Calculated properties

Within TASK, a Si vacancy near the interface of SiO2 on 4H-SiC(11-20) (in 4H-SiC, 3.8 Å from interface 2, site coordinated by 4 C) (remark: one site in one model; one charge is only metastable; the same calculation in HSE06 missed its lab check) is found to have an E_t − E_v (-3/-4), 4H-SiC of 3.05 eV.